compound, space group, system, method, remark, result
NpOSe, "P4/nmm, No. 129", "Sb at the Se position, 1 in 8", GGA-PBEsol, doubtful, DOS within ~0.4 eV of EF 1.777 states/eV per atom; near-EF spin polarization 86.54 %
YRh4CuGa2, "P4/mmm, No. 123", "Cd at the Ga position (14-fold site), 1 in 8", GGA-PBEsol, -, DOS within ~0.4 eV of EF 0.579 states/eV per atom
Hf2PbC, P63/mmc, "N substituting for C, 1 in 8", optB88-vdW, -, DOS within ~0.4 eV of EF 0.387 states/eV per atom
D022 TaPd3, -, "Al at the Ta position, 1 in 9", r2SCAN+SOC, -, DOS within ~0.4 eV of EF 0.369 states/eV per atom